Computed values

Mo2 Ni6 O17 Sb2 in R32, rhombohedral by r²SCAN+U+rVV10 → volume 11.7 Å³/atom
MgRuSi in Fdd2 by r2SCAN meta-GGA → net moment 0.00 μB/atom
CdZn2Be2S5 in P21 by r²SCAN+rVV10 → energy of formation -1.02 eV/atom
Ca8 Sb2 Te5 in Cmcm, orthorhombic by r²SCAN+rVV10 → volume 33.2 Å³/atom
Ca2 Mo1 O12 Tc2 in C2/c, monoclinic by r2SCAN meta-GGA → bulk modulus 42 GPa
In1 Rb1 Se1 Te1 in Ima2, orthorhombic by HSE06 hybrid DFT → calculated least direct gap 2.61 eV, calculated band gap with spin-orbit coupling 2.18 eV
As1 F10 K1 Na1 Sb1 in P1, triclinic by r²SCAN+rVV10 → depth of the self-trapped hole's level 3.91 eV, hole self-trapping energy 2.16 eV
dysprosium orthoaluminate perovskite by SCAN (remark: 4f levels left out) → calculated band gap 6.45 eV
Bi1 Ca1 Na1 O6 W1 in Pna2₁, orthorhombic by r2SCAN meta-GGA → energy of formation -2.30 eV/atom
Hf11 N16 Nb1 Sc4 in P4/mmm, tetragonal by DFT-LDA → energy of formation -2.17 eV/atom
O23 V9 in Pmmn, orthorhombic by r²SCAN+U (remark: the magnetic order is undecided) → net moment 0.03 μB/atom
Cu2MgSnSe4 in I-42m by r²SCAN+rVV10 → net moment 0.00 μB/atom
calcium carbodiimide (CaCN₂) in R3̄m, rhombohedral by r2SCAN meta-GGA → energy of formation -1.03 eV/atom; vs measured: formation enthalpy -85 kcal/mol, or -0.921 eV/atom (298 K)
Hg1 La2 O2 in I4/mmm, tetragonal by r2SCAN meta-GGA → shear modulus 23 GPa, Young's modulus 61 GPa
Ge15 O32 Pb1 in C2, monoclinic by r²SCANh → calculated band gap 3.50 eV
Nd3SbTe3 in P213 by DFT (PBEsol) → energy of formation -1.41 eV/atom